formula & case & functional & remark & interatomic distance from the attacked Zn center to the leaving-group O [Å] & r(Zn_attacked–H_mol) for the molecule's attacking atom [Å] & distance between the attacking H of the molecule and the transferred H [Å] & distance d(O–H) between the leaving and transferred atoms [Å] \\
\hline
glassy InGaZnO₄ & reaction Zn-O + H2 → Zn-H + H-O of one molecule with one Zn-O bond, at one 2.05 Å bond picked as typical, with the attacked Zn bonded to 5 O, and the leaving O to 2 In and 2 Zn at angles of 94°, 101° and 118° to the bond, in the product & r2SCAN+rVV10 & a learned potential made the glass; other bonds change too; reducing the cations instead may be far more favourable & 2.87 & 1.67 & 3.29 & 1.04 \\